Computed values

When SrGa2O4 (P21/c) is calculated with r2SCAN, with faces that a learned potential relaxed and DFT didn't, the nanoparticle formation energy ΔEf at a size of 5 nm, using slab models relaxed only with a machine-learned interatomic potential is -2.307 eV/atom.

We ran HSE06 on HgAs2 (P-3m1) and found that its computed E_gap is 0.62 eV.

When Ga2Al2GeO8 (C2/m) is calculated with r²SCAN, the average volume per atom is 10.3 Å³ per atom.

When the DyTl3 (1 1 1) surface (No. 221) is calculated with RPBE (remark: relaxed again to a volume 8% larger than its try's), the RPBE ΔE_ads(*H) is 0.21 eV, the RPBE-calculated adsorption energy E_ads for OH is -1.24 eV and the RPBE adsorption energy of H relative to that of OH is 1.44 eV.

We ran r²SCAN on TiSb (P213) and found that its magnetic moment per atom is 0.00 μ_B/atom.

When the Ga4GeSb2S (1 1 0) surface (No. 121) is calculated with r2SCAN+rVV10, the surface formation energy is 0.68 J/m^2.

We ran r²SCAN on MgCdGe2P4 (I-4) and found that its average volume per atom is 22.2 Å³ per atom.

When MgNi2Bi4 (No. 63) is calculated with r2SCAN+rVV10, the lowest formation energy of an AB + BA antisite defect pair is 1.12 eV.

We ran r²SCAN on Pd5BiSe (No. 123) and found that its modulus of elasticity in shear is 23 GPa and its elastic modulus (E) is 67 GPa.

When Sr2Hf3O8 (No. 12) is calculated with r2SCAN+U ΔSCF, scaled to measurement, the estimated position of the lowest-energy 4f–5d absorption of trivalent cerium is 3.84 eV.

When Ni5GeO4(BO3)2 (No. 62) is calculated with r2SCAN+U, the magnetic moment per atom is 0.00 μ_B/atom.

We ran r2SCAN+rVV10 on silicon pyrophosphate (SiP2O7) (No. 176) and found that its E_form is -2.54 eV/atom.